Simulation summary

LaOBiTe2 (space group #129), (110) slab, t_film = 6.4 Å by r2SCAN+D4 -> workfunction 3.52 eV
MoReSe4 (space group #8), two-dimensional crystal, 2 ML by PBE+D3(BJ) -> workfunction 4.17 eV
TiSi, slab cut parallel to the (010) plane, ~8 Å thick, outermost Ti replaced by Hf by DFT-PBE -> workfunction 3.55 eV
HfNbAlC (space group P-3m1), (10-10) surface, 8.3 Å film by DFT-PBE -> workfunction 3.97 eV
TiRuO4 (space group #109), (110) slab, t_film = 6.9 Å by DFT-PBEsol -> workfunction 6.32 eV
Zr2Ti2NbN5 (space group #71), (010) slab, t_film = 4.4 Å by DFT-PBEsol -> workfunction 2.77 eV
CeFeCoP2 (space group #119), (100) slab, t_film = 7.5 Å by DFT-PBE (remark: doubtful) -> workfunction 4.04 eV
Sn3SSe2 (space group #164), (10-10) slab, t_film = 3.6 Å by DFT (LDA) -> workfunction 4.61 eV